We ran HSE06 on a neutral Fe-site vacancy (site 3 of 3) in Fe₅Pt₂Ni (Pbam) (32-site supercell, all Δμ = 0 relative to the elemental phases) (remark: doubtful: it includes the strain energy of another functional's geometry) and found that its formation energy is 1.7 eV.
When a neutral Pd-on-Sb antisite (5-fold site) in La2Pd4BiSb3 (P-4m2) (30-atom cell, from the pure elements) is calculated with PBEsol, the formation energy is 2.2 eV.
When a neutral S vacancy in TiCu3S4 (I-42m) (32-atom cell, from the pure elements) is calculated with HSE06 (remark: doubtful: it includes the strain energy of another functional's geometry), the formation energy is 1.0 eV.
We ran PBEsol on neutral antisite Pd on the Ca sublattice in Ca₂Pd₄InSb₃ (P4̄m2) (30-site supercell, all Δμ = 0 relative to the elemental phases) and found that its formation energy is 3.1 eV.